Calculated properties

At the HSE06+D3 level, In3Al3SeSTe4 [Cm, no. 8] shows a mixing energy relative to In3Al3S2Te4 and In3Al3Se2Te4 in the Cm structure of 0.386 meV/atom.